According to SevenNet-l3i5 (machine-learned potential), KOsF6 in R-3m, #166 has an elastic constant C44 of 4.79 GPa, a Poisson's ratio (Hill average) of 0.402, a longitudinal speed of sound in a polycrystal of 2.377 km/s, a transverse speed of sound in a polycrystal of 0.962 km/s and an elastic Debye temperature of 127.8 K.
According to PET-OMat-S (machine-learned potential), MgCd5Se2Te4 in P3m1, #156 has an elastic constant C44 of 11.65 GPa, a Poisson's ratio (Hill average) of 0.340, a longitudinal speed of sound in a polycrystal of 3.262 km/s, a transverse speed of sound in a polycrystal of 1.608 km/s and an elastic Debye temperature of 166.2 K.
According to PET-OMAD-S+D3(BJ) (machine-learned potential), Mg4PbSiO8 in P3m1, #156 (remark: doubtful: the cell is unstable against strain in DFT) has an elastic constant C44 of 44.79 GPa, a Poisson's ratio (Hill average) of 0.325, a longitudinal speed of sound in a polycrystal of 5.886 km/s, a transverse speed of sound in a polycrystal of 2.996 km/s and an elastic Debye temperature of 445.9 K.
At the PET-OMat-S (machine-learned potential) level, BeAg2SnS4 in I-4, #82 shows an elastic constant C44 of 25.02 GPa, a Poisson's ratio (Hill average) of 0.344, a longitudinal speed of sound in a polycrystal of 4.404 km/s, a transverse speed of sound in a polycrystal of 2.149 km/s and an elastic Debye temperature of 258.0 K.
According to EAM (force field), Pd2CoAu in P4/mmm, #123 has an elastic constant C44 of 69.87 GPa, a Poisson's ratio (Hill average) of 0.380, a longitudinal speed of sound in a polycrystal of 4.306 km/s, a transverse speed of sound in a polycrystal of 1.896 km/s and an elastic Debye temperature of 261.3 K.
According to PET-OMat-S+D3(BJ) (machine-learned potential), InGa5Sb5As in P3m1, #156 has an elastic constant C44 of 23.79 GPa, a Poisson's ratio (Hill average) of 0.270, a Vickers hardness (empirical estimate) of 3.994 GPa, a longitudinal speed of sound in a polycrystal of 3.906 km/s, a transverse speed of sound in a polycrystal of 2.192 km/s and an elastic Debye temperature of 236.8 K.
At the PET-OMAD-S (machine-learned potential) level, chalcopyrite NaPN2 in I-42d shows an elastic constant C44 of 116.4 GPa, a Poisson's ratio (Hill average) of 0.236, a longitudinal speed of sound in a polycrystal of 8.965 km/s, a transverse speed of sound in a polycrystal of 5.267 km/s and an elastic Debye temperature of 785.5 K.
According to SevenNet-l3i5 (machine-learned potential), Ba2CaRuO6 in I4/m, #87 (remark: not the ground state) has an elastic constant C44 of 23.27 GPa, a Poisson's ratio (Hill average) of 0.345, a longitudinal speed of sound in a polycrystal of 5.341 km/s, a transverse speed of sound in a polycrystal of 2.599 km/s and an elastic Debye temperature of 351.8 K.
According to PET-OMat-S (machine-learned potential), Na2RhO2F in P-3m1, #164 has an elastic constant C44 of 45.36 GPa, a Poisson's ratio (Hill average) of 0.252, a longitudinal speed of sound in a polycrystal of 5.893 km/s, a transverse speed of sound in a polycrystal of 3.392 km/s and an elastic Debye temperature of 495.7 K.
According to GFN1-xTB (tight binding), GeBi2Se4 in R-3m, #166 has an elastic constant C44 of 23.23 GPa and a Poisson's ratio (Hill average) of 0.330.
At the MACE-MPA-0+D3(BJ) (machine-learned potential) level, NaCa2PO in P4/mmm shows an elastic constant C44 of 34.40 GPa, a Poisson's ratio (Hill average) of 0.222, a longitudinal speed of sound in a polycrystal of 6.767 km/s, a transverse speed of sound in a polycrystal of 4.046 km/s and an elastic Debye temperature of 503.2 K.
According to PET-OMAD-S (machine-learned potential), VSe in P-6m2 has an elastic constant C44 of 117.7 GPa, a Poisson's ratio (Hill average) of 0.237, a longitudinal speed of sound in a polycrystal of 6.110 km/s, a transverse speed of sound in a polycrystal of 3.587 km/s and an elastic Debye temperature of 481.8 K.
At the GGA-PBEsol level, GaAl2BAs4 in P3m1, #156 shows an elastic constant C44 of 35.68 GPa, a Poisson's ratio (Hill average) of 0.266, a Vickers hardness (empirical estimate) of 6.618 GPa, a longitudinal speed of sound in a polycrystal of 5.582 km/s, a transverse speed of sound in a polycrystal of 3.154 km/s and an elastic Debye temperature of 381.9 K.
At the PET-MAD-S 1.6 (machine-learned potential) level, YNbSn in P4/nmm, #129 (remark: doubtful: the cell is unstable against strain in DFT) shows an elastic constant C44 of 43.55 GPa and a Poisson's ratio (Hill average) of 0.364.
At the PET-MAD-S 1.6 (machine-learned potential) level, BAl5N4P2 in P3m1, #156 shows an elastic constant C44 of 80.86 GPa, a Poisson's ratio (Hill average) of 0.249, a Vickers hardness (empirical estimate) of 14.14 GPa, a longitudinal speed of sound in a polycrystal of 9.643 km/s, a transverse speed of sound in a polycrystal of 5.571 km/s and an elastic Debye temperature of 802.2 K.
At the PET-OMat-S (machine-learned potential) level, MnCo2Ga3 in P4/mmm, #123 shows an elastic constant C44 of 90.24 GPa, a Poisson's ratio (Hill average) of 0.301, a longitudinal speed of sound in a polycrystal of 5.213 km/s, a transverse speed of sound in a polycrystal of 2.783 km/s and an elastic Debye temperature of 399.1 K.
At the MACE-MPA-0+D3(BJ) (machine-learned potential) level, Ba3SSe2 in P-3m1, #164 shows an elastic constant C44 of 32.51 GPa, a Poisson's ratio (Hill average) of 0.260, a longitudinal speed of sound in a polycrystal of 4.045 km/s, a transverse speed of sound in a polycrystal of 2.303 km/s and an elastic Debye temperature of 233.2 K.
According to PET-OMat-S (machine-learned potential), Hf2VIn in P4/mmm, #123 has an elastic constant C44 of 70.22 GPa, a Poisson's ratio (Hill average) of 0.314, a longitudinal speed of sound in a polycrystal of 3.886 km/s, a transverse speed of sound in a polycrystal of 2.025 km/s and an elastic Debye temperature of 248.5 K.
According to r²SCAN, TiMo3 in Fm-3m, #225 has an elastic constant C44 of 47.57 GPa, a Poisson's ratio (Hill average) of 0.369, a longitudinal speed of sound in a polycrystal of 5.972 km/s, a transverse speed of sound in a polycrystal of 2.723 km/s and an elastic Debye temperature of 365.6 K.
At the GGA-PBEsol level, BaCaSn in P4/nmm, #129 shows an elastic constant C44 of 13.54 GPa, a Poisson's ratio (Hill average) of 0.261, a longitudinal speed of sound in a polycrystal of 3.397 km/s, a transverse speed of sound in a polycrystal of 1.932 km/s, an elastic Debye temperature of 191.4 K and a hole mass (harmonic mean over directions) of 0.286 m_e.
According to PET-OMAD-S (machine-learned potential), Hf3W2 in R-3m, #166 has an elastic constant C44 of 44.33 GPa, a Poisson's ratio (Hill average) of 0.345, a longitudinal speed of sound in a polycrystal of 3.577 km/s, a transverse speed of sound in a polycrystal of 1.740 km/s and an elastic Debye temperature of 218.8 K.
According to PET-OMat-S (machine-learned potential), LiAlSiSe4 in I-4, #82 has an elastic constant C44 of 27.18 GPa, a Poisson's ratio (Hill average) of 0.231, a longitudinal speed of sound in a polycrystal of 3.708 km/s, a transverse speed of sound in a polycrystal of 2.194 km/s and an elastic Debye temperature of 247.9 K.
According to PET-OMat-S (machine-learned potential), Sc2NbGaC in P4/mmm, #123 has an elastic constant C44 of 66.77 GPa, a Poisson's ratio (Hill average) of 0.230, a longitudinal speed of sound in a polycrystal of 6.615 km/s, a transverse speed of sound in a polycrystal of 3.916 km/s and an elastic Debye temperature of 501.1 K.
According to EAM (force field), TiAg2 in P4/nmm, #129 has an elastic constant C44 of 47.57 GPa, a Poisson's ratio (Hill average) of 0.363, a longitudinal speed of sound in a polycrystal of 4.049 km/s, a transverse speed of sound in a polycrystal of 1.878 km/s and an elastic Debye temperature of 242.5 K.